First-principles data

Within PBE, Ti₂CdSi (titanium cadmium silicide) (P4/mmm) (remark: doubtful: it includes the strain energy of another functional's geometry) is found to have an energy relative to the Pmmm order of 35.20 meV/atom.
Within PET-OMAD-S (machine-learned potential), Nb₄NaO₅F (P4/mmm) ((001)-plane biaxial strain: +2%) is found to have an energy relative to the unstrained cell of 13.24 meV/atom and a mean in-plane stress, positive in tension of 7.917 GPa.
Within PET-OMat-S (machine-learned potential), rhombohedral Sb (R3̄m) (under biaxial strain of +2.4% in the (0001) plane, other dimensions fixed) is found to have an energy relative to the unstrained cell of 12.16 meV/atom and a mean in-plane stress, positive in tension of 2.240 GPa.
Within HSE06, 33R-SiC (R3m) (+1.6% [0001] uniaxial strain) is found to have a computed smallest direct gap of 4.110 eV. Experiment gives unstrained SiC (3C, F-43m) a smallest direct gap of 5.8 eV (X5v-X1c critical point transition, assigned with band calculation, reflectivity).
HfSn₃Se₈ (hafnium tin selenide) (I4̄2m) was studied in r²SCAN, where its formation energy equals -0.48 eV/atom.
Within SevenNet-0 (machine-learned potential), SnSiO₄ (P2₁) (P = 3 GPa) is found to have a volume of 13.8 Å³/atom.
cubic PbCsBr₃ (applied [001]–[110] shear of +5.4%) was studied in PBE, where its energy relative to the unstrained cell equals 1.667 meV/atom and its shear stress equals 0.234 GPa.
AlInNSb (Pmm2) was studied in PBE, where its bulk modulus equals 68 GPa.
Within rigid-ion Morse (force field), Cu₂O (copper oxide) (Pn3̄m) (-1.5% [111] uniaxial strain) is found to have a lowest optical phonon at the zone centre (negative if imaginary) of -41.64 cm⁻¹.
TiTaNb₄N₆ (titanium tantalum niobium nitride) (P3m1) (applied [0001]–[11̄00] shear of +6.75%) was studied in r²SCAN, where its density of states within about 0.4 eV of the Fermi level equals 0.258 states/eV per atom, its energy relative to the unstrained cell equals 28.11 meV/atom and its shear stress equals 11.24 GPa.
ScLuO₃ (scandium lutetium oxide) (R3̄) was studied in r²SCAN, where its energy relative to the R32 order equals -7.315 meV/atom.
cubic perovskite CdCsF₃ (Pm3̄m) ((001)-plane biaxial strain: +1%) was studied in r²SCAN, where its density equals 5.483 g/cm³, its mean distance to the nearest neighbour equals 2.433 Å, its shortest distance from Cd to its first shell of neighbours equals 2.228 Å, its longest distance from Cd to its first shell of neighbours equals 2.266 Å and its strain normal to the (001) plane equals -0.688 %. As measured, unstrained CdCsF3 (perovskite (cubic), Pm-3m) has a density of 5.639 g/cm³ (298 K, X-ray).